Simulation summary

DFT (r2SCAN) predicts that an In atom (with a share of the trapped electrons; neighbours O at 2.11, 2.13, 2.24 and 2.34 Å; nearest metal Ga at 2.64 Å; 2.55 Å from the defect) at interstitial H (charge -1; as a hydroxyl; nearest metals In at 2.5 Å, Ga at 2.6 Å, In at 2.6 Å, In at 2.7 Å and In at 3.3 Å) in a-InGaO (In:Ga = 2:1) (remark: not checked against measurements; a learned potential made the glass; metals trap two of the electrons, and in HSE06 such forms are almost never as stable as charge +1; without the cell's charged background, about 0.2 eV higher per unit of positive charge; with the core hole its sign may differ) has an In 1s binding energy shift without final-state effects, relative to the In average in the defect-free film of 0.01 eV and an In 1s binding energy shift without final-state effects, relative to the same atom in the absence of the defect of -0.15 eV.

G0W0@ωB97X-D3(BJ)//ωB97X-D3(BJ) gives gaseous GeCl3(NSi2H6) (name: trichloro(disilylamino)germane) (remark: not checked against measurements) a BE of occupied level 16 (levels counted from the highest, degeneracies grouped) of 25.3 eV, a BE of occupied level 17 (levels counted from the highest, degeneracies grouped) of 25.9 eV and a BE of occupied level 18 (levels counted from the highest, degeneracies grouped) of 27.0 eV.

rev-vdW-DF2//r2SCAN+rVV10 gives MoO2Cl2/diamond(100)-2×1 (bare, symmetric dimers) (adsorbed without dissociation, 0.99/nm²) (remark: the same calculation in r2SCAN+rVV10 missed its lab check; partly dissociated, with a bond stretched by over 18%) an adsorption energy E_ads (negative = exothermic) of -2.60 eV.

ωB97M-V//ωB97X-D3(BJ) predicts that the vapor-phase ligand metathesis of AlH(CH3)2 with SiCl(CH3)3 giving AlH(CH3)Cl and Si(CH3)4 (remark: not checked against measurements) has an enthalpic barrier at 298 K from infinitely separated reactants along the singlet reaction path of 81.6 kJ/mol.

PBEsol on rescaled r2SCAN geometries predicts that a substrate-free layer, 0.42 nm thick, parallel to the (110) plane of cubic OsAl (Pm-3m) (2-atomic-layer film with current flowing along [001] at 300 K) (remark: not checked against measurements) has a ballistic electrical conductance per unit width with a rigid -0.2 eV shift of the Fermi level of 8.34 G₀/nm, a ballistic electrical conductance per unit width with a rigid -0.1 eV shift of the Fermi level of 8.29 G₀/nm, a ballistic electrical conductance per unit width with a rigid +0.1 eV shift of the Fermi level of 8.18 G₀/nm and a ballistic electrical conductance per unit width with a rigid +0.2 eV shift of the Fermi level of 7.51 G₀/nm.

binary-encounter-Bethe (BEB) theory on G0W0 levels//ωB97X-D3(BJ) predicts that gaseous TaHCl2 (name: dichlorohydridotantalum) (remark: not checked against measurements) has a peak value of the total electron ionisation cross-section Q_ion of 12.6 Å² and an energy of the electron-impact ionisation cross-section maximum of 66 eV.

optB88-vdW//rev-vdW-DF2 gives the elementary step CH3CHCHC* + * → CH2CHCHC* + H* on Ni2Al3(10-11) with Al termination (remark: the same calculation in rev-vdW-DF2 missed its lab check) an intrinsic activation energy of the surface step, from the adsorbed reactant of 1.05 eV.

hybrid DFT (HSE06) predicts that N substituting for O near the a-HfO2/a-In3GaZn2O8 interface (0.5 Å from interface 1 in a-In3GaZn2O8, coordinated by 1 Ga, 1 Hf and 1 Zn) (remark: one site in one model; a metastable level; the glass itself may hold the carrier; this method missed its lab check) has a (+1/0) charge transition level above the a-In3GaZn2O8 VBM of 1.28 eV, a separation between the amorphous In3GaZn2O8 conduction-band edge and the +1/0 trap level, E_C − E_t of 0.99 eV, a (+1/0) charge transition level above the a-HfO2 VBM of 1.67 eV and a separation between the amorphous HfO2 conduction-band edge and the +1/0 trap level, E_C − E_t of 3.88 eV.

HSE06 ΔSCF on r2SCAN geometries predicts that the (La(Zr) + N(O)) complex in monoclinic zirconia (charge 0, on the O site with 4 Zr at 2.15 to 2.27 Å, atom: O with 2 Zr at 1.99 to 2.10 Å and 1 La at 2.29 Å, 2.3 Å from the defect) (remark: such values missed their lab check) has a ΔE_B(O 1s) relative to the same site in the perfect lattice of -0.44 eV and a ΔE_B(O 1s) relative to the perfect-crystal O site average of -0.69 eV.

DFT (PBEsol) predicts that randomly distributed Ga_Al substitutional defects in tetragonal copper dialuminide (I4/mcm) (c = 6.2/100 per lattice site, or 9% relative to Al sites only) has an atomic RMSD from ideal lattice sites of 0.02 Å and an ε_max, largest principal strain against the volume-matched perfect crystal, in any cell, ±2 pp of 0.8 %.

ωB97X-D3(BJ) gives gas-phase abstraction from GeH4 by CF3 to form GeH3 and CHF3 a S(TS) − S(separated reactants) at 298 K and 1 bar on the doublet spin surface of -116.1 J/(mol K) and a zero-point energy correction to the activation enthalpy from separated reactants (doublet pathway) of -4.7 kJ/mol.

PBEsol on HSE06 geometries predicts that the (F(O) + Ti(Hf)) complex in monoclinic hafnium oxide (charge 0, spin 1/2, on the O site with 3 Hf at a mean 2.08 Å, about C1 symmetry, nucleus: Ti with 6 O at 2.00 to 2.32 Å and 1 F at 2.21 Å, part of the defect and with the most spin) (remark: not checked against measurements; the sign means little, as η is near 1) has a nuclear quadrupole coupling constant C_Q of ⁴⁷Ti of -45.2 MHz.

RPBE//rev-vdW-DF2 gives *CH3O → *CH3 + *O over Rh(100) an intrinsic activation energy of the surface step, from the adsorbed reactant of 1.57 eV.

BEEF-vdW on rev-vdW-DF2 geometries predicts that an ordered monolayer of the aminosilane C10H12F5NSi (O-H* + R-SiMe2(NMe2) → O-SiMe2R* + HNMe2, R = pentafluorophenyl) on 4H-SiC(0001), with one OH on each top Si atom (2.04 molecules per nm², 1 per cell) (remark: not checked against measurements; on the hexagonally stacked one of this polytype's two terraces) has an average reaction energy per adsorbate (uncoated surface and gas as reference, negative = favourable) of 0.09 eV.

LAK on r2SCAN geometries gives an H atom (neighbours In at 1.79 Å (which has 3 O), Ga at 1.95 Å (4 O); nearest O at 2.27 and 2.58 Å) at an O vacancy with one H 2.9 Å away (charge -1; as H on metal; the missing O was bonded to 3 In; the metals nearest to the vacant site are In at 1.9 Å, In at 1.9 Å, In at 2.0 Å, Zn at 2.9 Å and Ga at 3.5 Å) in a-InGaZnO4 cooled at a rate of 3 × 10¹² K/s (remark: such values missed their lab check, which had only other elements; a learned potential made the glass; metals trap two of the electrons, and in HSE06 such forms are almost never as stable as charge +1; includes a lasting rearrangement of the glass) a quadrupolar coupling C_Q(²H) of 0.054 MHz and a quadrupole asymmetry parameter η of 0.31.

r2SCAN on HSE06 geometries predicts that B on Si's site next to O on N's site in Si2N2O (Cmc21) (charge +1, spin 1/2, about C1 symmetry, nucleus: N with 3 Si at 1.70 to 1.75 Å, 2.72 Å from the atom with the most spin) has a ¹⁴N NQCC of -1.76 MHz and a spin density integrated over the atom's Voronoi cell of 0.062 electrons.

DFT (r2SCAN) gives Ti on Al's site in wurtzite AlN (P63mc) (net spin 1 μB at charge 0 and 2 μB at charge -1) (remark: such values missed their lab check) a structural relaxation energy of the q = 0 state from the atomic positions of the q = -1 state of 0.75 eV, a S_HR in charge state 0, from the geometry of charge state -1 of 11, an energy of the effective phonon mode at charge 0, 1D configuration coordinate for the 0/-1 transition of 59 meV, a structural relaxation energy of the q = -1 state from the atomic positions of the q = 0 state of 0.69 eV, a S_HR in charge state -1, from the geometry of charge state 0 of 11 and an energy of the effective phonon mode at charge -1, 1D configuration coordinate for the 0/-1 transition of 54 meV.

r2SCAN + harmonic transition-state theory predicts that Br(i) migration in cubic tungsten (Pm-3n) (remark: not checked against measurements; the small cell strains the saddle, raising its energy; most of the impurity would be trapped at vacancies, so a measured diffusivity would be lower) has a log₁₀[D(100 °C)/(m² s⁻¹)] of -16.5, a log₁₀[D(400 °C)/(m² s⁻¹)] of -11.9, a log₁₀[D(800 °C)/(m² s⁻¹)] of -9.8, an activation energy for diffusion from the Arrhenius slope at 400 °C of 0.77 eV and a log₁₀[D₀/(m² s⁻¹)] at 400 °C of -6.2.

HISS predicts that a Ge dangling bond (backed by two Si and one Ge) with added OH near the interface of SiO2 on relaxed Si0.5Ge0.5(001) (in the Si0.5Ge0.5, 0.9 Å away from interface 1) (remark: one site in one model; the site was built around H, so may be tight; a lower structure may be missing; not checked against measurements) has a ΔE_pass vs. O2 and H2 molecules, Fermi level at the Si0.5Ge0.5 midgap (exothermic < 0) of -3.70 eV and a passivation reaction energy (negative if exothermic) from H2O, releasing 1/2 H2, Fermi level at mid-gap of Si0.5Ge0.5 of -0.94 eV.

BEEF-vdW on rescaled rev-vdW-DF2 geometries predicts that a single H-for-Si substitution 2.8 Å deep in the Si/Ti-terminated C54-TiSi2(131) slab (axes a < b < c, H sits at the side of the vacancy, whose formation is included) (remark: the same calculation in rev-vdW-DF2 missed its lab check on pure metals; metastable, as a structure with a displaced host atom lies lower) has an energy to substitute H for Si, with H from ½ H2(g) and Si returned to Si(s) of 2.23 eV and a segregation energy relative to the equivalent site 4.6 Å below the surface (negative if this site is favored) of -0.13 eV.

transition-state theory with Eckart tunneling on CCSD(T)//ωB97X-D3(BJ) gives the gas-phase protolysis Ga(CH3)2I + HI → Ga(CH3)I2 + CH4 (remark: the same calculation in ωB97M-V missed its lab check on rates; its basis overbinds saddles with such heavy atoms, so the barrier is probably too low) a log₁₀ of the second-order rate constant (cm³ molecule⁻¹ s⁻¹) in the infinite-pressure limit at 100 °C of -18.6, a log₁₀ of the second-order rate constant (cm³ molecule⁻¹ s⁻¹) in the infinite-pressure limit at 200 °C of -17.5, a log₁₀ of the second-order rate constant (cm³ molecule⁻¹ s⁻¹) in the infinite-pressure limit at 300 °C of -16.7 and a log₁₀ of the second-order rate constant (cm³ molecule⁻¹ s⁻¹) in the infinite-pressure limit at 400 °C of -16.1.

PBEsol ΔSCF on r2SCAN+rVV10 geometries gives a C atom (bonded to H and 2 C, and to Si of the surface; one of 2 alike) of intact adsorbed pyridine on bare β-Si3N4 (0001) surface (adsorbed at a surface density of 0.67 × 10¹⁴ per cm²) (remark: not checked against measurements; the surface is metastable, as it has a lower form) a core-level C 1s binding-energy shift (relative to C bonded to H and 2 C in gaseous pyridine, the lower in binding energy of 2 such) of -1.07 eV.

PW6B95-D3(BJ)//ωB97X-D3(BJ) predicts that the gas-phase allyl/chloride exchange between (C5H5)Ni(C3H5) and BCl3, forming (C5H5)NiCl and BCl2CH2CHCH2 (remark: not checked against measurements) has a ΔH_rxn at 298 K of -13.8 kJ/mol.

r2SCAN with a full core hole predicts that an O atom (neighbours Zn at 1.93 Å (which has 4 O), Zn at 1.98 Å (4 O), Zn at 1.99 Å (3 O), Zn at 2.23 Å (4 O); 3.94 Å from the defect) at an O vacancy (charge +2; the missing O was bonded to 4 Zn; nearest metals Zn at 2.0 Å, Zn at 2.2 Å, Zn at 2.6 Å, Zn at 2.9 Å and Zn at 3.3 Å) in a-GaZnO (Ga:Zn = 1:5) (broadening width 1 eV, energies corrected to reproduce the experimental peak in ZnO) (remark: such values missed their lab check; a learned potential made the glass) has an O K-edge absorption onset at a cross section of 0.25 Mb of 531.77 eV, a normalized first moment of the O K-edge XAS spectrum over 528–548 eV of 538.76 eV, an E_peak (O K-edge XAS, peak 1 of 5) of 533.1 eV, an energy of the 2nd of 5 maxima in the oxygen K-edge X-ray absorption spectrum of 535.9 eV, a hν at O K-edge XAS peak 3 of 5 of 538.5 eV and a position of the 4th of 5 absorption peaks at the O K edge of 541.4 eV.